monoclinic CaMgIn₄O₈ (No. 6) / r2SCAN+D4 / mean electronic relative permittivity 3.791 / long-wavelength refractive index (mean over directions) 1.947